DFT results

| Formula | Case | Theory | Remark | Result |
|---|---|---|---|---|
| amorphous multicomponent oxide with In, Ga and Zn cations in a mole ratio of 2:1:1 | O atom (neighbours Ga at 1.83 Å (which has 4 O), Zn at 2.04 Å (4 O), In at 2.13 Å (5 O), Zn at 2.32 Å (4 O); 2.01 Å from the defect) at an O vacancy (charge +2; the missing O was bonded to 1 In, 1 Ga and 2 Zn; nearest metals Zn at 1.9 Å, In at 2.4 Å, Zn at 2.8 Å, Ga at 2.8 Å and Ga at 3.6 Å) | LAK with a full core hole on r2SCAN geometries | such values missed their lab check; a learned potential made the glass; includes a lasting rearrangement of the glass | shift of the onset of the O K-edge absorption (relative to the same atom without the defect) 0.62 eV; shift of the centroid of the O K-edge absorption (relative to the same atom without the defect) -0.41 eV |
| amorphous Ga-Zn oxide (Ga:Zn = 5:1) | O atom (neighbours Ga at 1.89 Å (which has 4 O), Ga at 1.91 Å (5 O), Ga at 2.05 Å (5 O); 2.55 Å from the defect) at an O vacancy (charge +2; the missing O was bonded to 3 Ga and 1 Zn; nearest metals Ga at 1.9 Å, Ga at 2.3 Å, Zn at 2.5 Å, Ga at 2.8 Å and Ga at 3.0 Å) | r2SCAN with half a core hole | such values missed their lab check; a learned potential made the glass; includes a lasting rearrangement of the glass | shift of the onset of the O K-edge absorption (relative to the same atom without the defect) 0.05 eV; shift of the centroid of the O K-edge absorption (relative to the same atom without the defect) -0.31 eV |
| amorphous In-Ga-Zn oxide (In:Ga:Zn = 1:1:2) | O atom (of a hydroxyl; neighbours Ga at 2.07 Å (which has 5 O), In at 2.12 Å (4 O); H at 0.979 Å; 0.98 Å from the defect) at interstitial H (charge +1; as a hydroxyl; nearest metals Ga at 2.5 Å, In at 2.6 Å, In at 2.7 Å, Ga at 2.9 Å and Zn at 3.0 Å) | r2SCAN with a full core hole | such values missed their lab check; a learned potential made the glass | shift of the onset of the O K-edge absorption (relative to the same atom without the defect) 1.88 eV; shift of the centroid of the O K-edge absorption (relative to the same atom without the defect) 0.54 eV |
| amorphous In-Ga-Zn oxide (In:Ga:Zn = 1:4:1) | O atom (neighbours Ga at 1.86 Å (which has 5 O), Ga at 1.87 Å (5 O), Ga at 1.94 Å (5 O); 2.64 Å from the defect) at an O vacancy (charge 0; the missing O was bonded to 1 In, 1 Ga and 1 Zn; nearest metals In at 2.3 Å, Zn at 2.3 Å, Ga at 2.6 Å, Ga at 2.6 Å and Zn at 3.2 Å) | r2SCAN with half a core hole | such values missed their lab check; a learned potential made the glass; it may ionize in a larger cell; includes a lasting rearrangement of the glass | shift of the onset of the O K-edge absorption (relative to the same atom without the defect) -0.26 eV; shift of the centroid of the O K-edge absorption (relative to the same atom without the defect) 0.32 eV |
| indium gallium oxide (amorphous, 1 In per 2 Ga) | O atom (neighbours Ga at 1.81 Å (which has 4 O), Ga at 1.95 Å (5 O), In at 2.22 Å (6 O); 2.66 Å from the defect) at an O vacancy (charge 0; the missing O was bonded to 1 In and 3 Ga; nearest metals Ga at 1.6 Å, Ga at 1.7 Å, Ga at 2.3 Å, In at 2.7 Å and Ga at 3.2 Å) | r2SCAN with half a core hole | such values missed their lab check; a learned potential made the glass | shift of the onset of the O K-edge absorption (relative to the same atom without the defect) -0.60 eV; shift of the centroid of the O K-edge absorption (relative to the same atom without the defect) -0.28 eV |
| amorphous multicomponent oxide with In, Ga and Zn cations in a mole ratio of 3:1:2 | O atom (of a hydroxyl; neighbours In at 2.08 Å (which has 6 O), In at 2.13 Å (6 O), Zn at 2.15 Å (5 O); H at 1.005 Å; 1.01 Å from the defect) at interstitial H (charge +1; as a hydroxyl; nearest metals In at 2.5 Å, Ga at 2.5 Å, In at 2.6 Å, In at 2.7 Å and Zn at 2.8 Å) | r2SCAN with half a core hole | such values missed their lab check; a learned potential made the glass | shift of the onset of the O K-edge absorption (relative to the same atom without the defect) 2.03 eV; shift of the centroid of the O K-edge absorption (relative to the same atom without the defect) 1.60 eV |
| indium zinc oxide (amorphous, 1 In per 1 Zn) | O atom (neighbours In at 2.04 Å (which has 5 O), In at 2.12 Å (5 O), In at 2.27 Å (6 O); 3.03 Å from the defect) at an O vacancy (charge +2; the missing O was bonded to 4 In; nearest metals In at 2.6 Å, In at 2.7 Å, In at 2.7 Å, In at 2.8 Å and Zn at 3.4 Å) | r2SCAN with half a core hole | such values missed their lab check; a learned potential made the glass; includes a lasting rearrangement of the glass | shift of the onset of the O K-edge absorption (relative to the same atom without the defect) 0.10 eV; shift of the centroid of the O K-edge absorption (relative to the same atom without the defect) -0.07 eV |
| gallium zinc oxide (amorphous, 1 Ga per 1 Zn) | O atom (neighbours Ga at 1.92 Å (which has 4 O), Ga at 1.94 Å (4 O), Ga at 2.02 Å (4 O), Zn at 2.05 Å (4 O); 3.96 Å from the defect) at an O vacancy (charge +2; the missing O was bonded to 2 Ga and 1 Zn; nearest metals Ga at 2.0 Å, Ga at 2.1 Å, Zn at 2.5 Å, Ga at 3.3 Å and Ga at 3.4 Å) | r2SCAN with half a core hole | such values missed their lab check; a learned potential made the glass | shift of the onset of the O K-edge absorption (relative to the same atom without the defect) 0.73 eV; shift of the centroid of the O K-edge absorption (relative to the same atom without the defect) 0.10 eV |
| amorphous In-Ga-Zn oxide (In:Ga:Zn = 1:1:4) | O atom (of a hydroxyl; neighbours Zn at 2.03 Å (which has 4 O), Zn at 2.12 Å (5 O), In at 2.14 Å (5 O); H at 0.995 Å; 1.0 Å from the defect) at interstitial H (charge +1; as a hydroxyl; nearest metals Zn at 2.4 Å, Zn at 2.4 Å, Zn at 2.4 Å, Zn at 2.6 Å and In at 2.7 Å) | r2SCAN with a full core hole | such values missed their lab check; a learned potential made the glass; includes a lasting rearrangement of the glass | shift of the onset of the O K-edge absorption (relative to the same atom without the defect) 1.52 eV; shift of the centroid of the O K-edge absorption (relative to the same atom without the defect) 1.10 eV |
| amorphous InGaZnO4 of low density (4.75 g/cm³) | O atom (neighbours In at 2.13 Å (which has 4 O), In at 2.13 Å (5 O), Zn at 2.17 Å (4 O), In at 2.27 Å (5 O); 2.28 Å from the defect) at an O vacancy (charge +2; the missing O was bonded to 3 In and 1 Ga; nearest metals In at 2.4 Å, In at 2.6 Å, Ga at 2.7 Å, In at 3.0 Å and Zn at 3.6 Å) | r2SCAN with a full core hole | such values missed their lab check; a learned potential made the glass; the structure isn't a minimum in HSE06; includes a lasting rearrangement of the glass | shift of the onset of the O K-edge absorption (relative to the same atom without the defect) -0.25 eV; shift of the centroid of the O K-edge absorption (relative to the same atom without the defect) -0.39 eV |
| amorphous multicomponent oxide with In, Ga and Zn cations in a mole ratio of 1:2:1 | O atom (of a hydroxyl; neighbours Ga at 1.93 Å (which has 5 O), Ga at 1.94 Å (4 O); H at 0.970 Å; 0.97 Å from the defect) at interstitial H (charge +1; as a hydroxyl; nearest metals Ga at 2.5 Å, Ga at 2.5 Å, Zn at 2.9 Å, In at 3.0 Å and In at 3.9 Å) | r2SCAN with a full core hole | such values missed their lab check; a learned potential made the glass | shift of the onset of the O K-edge absorption (relative to the same atom without the defect) 1.83 eV; shift of the centroid of the O K-edge absorption (relative to the same atom without the defect) 0.84 eV |
| gallium zinc oxide (amorphous, 1 Ga per 2 Zn) | O atom (of a hydroxyl; neighbours Ga at 2.04 Å (which has 5 O), Zn at 2.08 Å (4 O); H at 0.979 Å; 0.98 Å from the defect) at interstitial H (charge +1; as a hydroxyl; nearest metals Ga at 2.4 Å, Zn at 2.5 Å, Zn at 2.6 Å, Zn at 2.8 Å and Ga at 2.9 Å) | r2SCAN with a full core hole | such values missed their lab check; a learned potential made the glass; includes a lasting rearrangement of the glass | shift of the onset of the O K-edge absorption (relative to the same atom without the defect) 1.07 eV; shift of the centroid of the O K-edge absorption (relative to the same atom without the defect) 0.29 eV |
| amorphous Ga-Zn oxide (Ga:Zn = 2:1) | O atom (neighbours Ga at 1.88 Å (which has 4 O), Ga at 1.88 Å (4 O), Ga at 2.03 Å (5 O); 3.34 Å from the defect) at an O vacancy (charge 0; the missing O was bonded to 2 Ga and 2 Zn; nearest metals Zn at 2.1 Å, Ga at 2.2 Å, Ga at 2.2 Å, Zn at 2.3 Å and Ga at 3.5 Å) | r2SCAN with a full core hole | such values missed their lab check; a learned potential made the glass | shift of the onset of the O K-edge absorption (relative to the same atom without the defect) -0.63 eV; shift of the centroid of the O K-edge absorption (relative to the same atom without the defect) 0.37 eV |
| indium zinc oxide (amorphous, 2 In per 1 Zn) | hydroxyl's O at interstitial H (charge +1) | LAK with a full core hole on r2SCAN geometries | such values missed their lab check; a learned potential made the glass; some sites aren't minima in HSE06; some sites include a lasting rearrangement of the glass | shift of the onset of the O K-edge absorption (relative to the same atom without the defect, mean over the 10 sites where it's bonded to 3 In) 2.07 eV; shift of the onset of the O K-edge absorption (relative to the same atom without the defect, mean over the 3 sites where it's bonded to 1 In and 1 Zn) 1.65 eV; shift of the onset of the O K-edge absorption (relative to the same atom without the defect, mean over the 4 sites where it's bonded to 1 In and 2 Zn) 1.80 eV; shift of the centroid of the O K-edge absorption (relative to the same atom without the defect, mean over 32 sites) 1.04 eV; shift of the centroid of the O K-edge absorption (relative to the same atom without the defect, lowest of 32 sites) 0.69 eV; shift of the centroid of the O K-edge absorption (relative to the same atom without the defect, highest of 32 sites) 1.65 eV |
| amorphous multicomponent oxide with In, Ga and Zn cations in a mole ratio of 3:2:1 | O atom (neighbours Ga at 1.81 Å (which has 4 O), Zn at 1.94 Å (3 O), In at 2.09 Å (5 O); 2.86 Å from the defect) at an O vacancy (charge 0; the missing O was bonded to 1 Ga and 3 Zn; nearest metals Zn at 1.6 Å, Ga at 1.7 Å, Zn at 2.3 Å, Zn at 2.5 Å and In at 3.2 Å) | r2SCAN with a full core hole | such values missed their lab check; a learned potential made the glass | shift of the onset of the O K-edge absorption (relative to the same atom without the defect) 0.30 eV; shift of the centroid of the O K-edge absorption (relative to the same atom without the defect) -0.04 eV |
| amorphous In-Zn oxide (In:Zn = 1:5) | O atom (of a hydroxyl; neighbours Zn at 2.00 Å (which has 5 O), Zn at 2.00 Å (4 O), Zn at 2.02 Å (4 O); H at 1.022 Å; 1.02 Å from the defect) at interstitial H (charge +1; as a hydroxyl; nearest metals Zn at 2.4 Å, Zn at 2.4 Å, Zn at 2.4 Å, Zn at 2.5 Å and Zn at 2.5 Å) | r2SCAN with half a core hole | such values missed their lab check; a learned potential made the glass | shift of the onset of the O K-edge absorption (relative to the same atom without the defect) 2.10 eV; shift of the centroid of the O K-edge absorption (relative to the same atom without the defect) 1.79 eV |